Simulation summary

## wurtzite GaN in P63mc, Fe on Ga's site next to a vacancy of Ga, charge -3, spin 5/2, about C1 symmetry
DD-PBE0 on HSE06 geometries results
net spin on all the Fe atoms: 4.00 electrons
net spin on all the Ga atoms: 0.12 electrons
net spin on all the N atoms: 0.88 electrons

## diamond cubic Si in Fd-3m, Ge on Si's site next to interstitial Fe, charge +1, spin 3/2, about Cs symmetry
DD-PBE0 on HSE06 geometries results
net spin on all the Fe atoms: 2.53 electrons
net spin on all the Ge atoms: -0.01 electrons
net spin on all the Si atoms: 0.48 electrons

## beta-Si3N4 in P63/m, interstitial Fe, charge -2, spin 1, about Cs symmetry
PBEsol on HSE06 geometries results
net spin on all the Fe atoms: 2.10 electrons
net spin on all the N atoms: 0.08 electrons
net spin on all the Si atoms: -0.17 electrons

## α-quartz SiO2 in P3221, No. 154, Fe_Si defect, q = -1, S = 5/2, approximately C2 symmetry
PBEsol on HSE06 geometries results
net spin on all the Fe atoms: 4.01 electrons
net spin on all the O atoms: 0.91 electrons
net spin on all the Si atoms: 0.08 electrons

## monoclinic HfO2 in P21/c, Fe on Hf's site, charge +1, spin 5/2, about C1 symmetry
DD-PBE0 on HSE06 geometries results
net spin on all the Fe atoms: 3.65 electrons
net spin on all the Hf atoms: 0.00 electrons
net spin on all the O atoms: 1.35 electrons

## anatase TiO2 in I41/amd, Fe on Ti's site, charge 0, spin 2, about D2d symmetry
DD-PBE0 on HSE06 geometries results
net spin on all the Fe atoms: 3.45 electrons
net spin on all the O atoms: 0.45 electrons
net spin on all the Ti atoms: 0.10 electrons